[HSE06 on r2SCAN geometries] amorphous-phase InGaZnO₄, O atom (bonded to 2 In and 1 Zn; 3.53 Å from the defect) at an O vacancy holding one H (charge +1; as H on metal; the missing O was bonded to 2 Ga and 1 Zn; nearest metals Ga at 1.8 Å, Zn at 2.0 Å, Ga at 2.8 Å, Zn at 3.2 Å and In at 3.3 Å) (remark: such values missed their lab check; a learned potential made the glass): ¹⁷O QCC (C_Q) = 3.83 MHz
[r2SCAN+rVV10] one Au atom on suspended single-layer 1T-TiS₂ with a closest-spaced pair of V_S, one per face (remark: this method missed its lab check; the empty opening is metastable): E_ads at the most favorable site, referenced to the isolated atom, positive for binding = 3.67 eV, energy at the top of the pass-through barrier, relative to the atom far from the sheet = -2.25 eV, energy at the most stable site relative to bulk Au = 0.15 eV, saddle-point energy for Au permeation through the sheet, relative to bulk Au = 1.56 eV, energy at the most stable site relative to an adatom on the pristine sheet = -1.82 eV, energy relative to an adatom on the pristine sheet at the transition state for passing through = -0.40 eV
[RPBE ΔSCF on r2SCAN+rVV10 geometries] bare NiSi(010), in the setting Pnma, whose b is the shortest axis, Zn atom (in C2H5Zn; bonded to C, and to 2 Si and 2 Ni of the surface) of reacted ZnEt2 (split into C2H5Zn (on Ni and Si) and C2H5 (on Si)), coverage 0.44 per nm² (remark: not checked against measurements; the thin slab distorts; the surface is metastable, as it has a lower form; other products may be lower): core-level Zn 2p3/2 binding-energy shift (relative to Zn bonded to 2 C in gaseous ZnEt2, after adding the adsorbate-free surface's work function) = -2.49 eV
[r2SCAN+rVV10 on rev-vdW-DF2 geometries] pristine α-Al₂O₃(0001), ordered monolayer of the carboxylic acid C13H26O2 (R-COOH → RCOO* + H*, R = dodecyl, H* on a surface anion), 5.11 molecules per nm², 1 per cell (remark: not checked against measurements): energy of reaction per attached molecule starting from the unfunctionalised substrate and the gas (negative if downhill) = -3.18 eV